Compound  Symmetry  Theory  Remark  Enthalpy of formation [eV per atom]
Mg<sub>2</sub>SO  #123  PBE  doubtful: it includes the strain energy of another functional's geometry  -1.71
WSnS<sub>2</sub>Se<sub>2</sub>  #156  PET-MAD-S 1.6 (machine-learned potential)  doubtful: it includes the strain energy of another functional's geometry  -0.37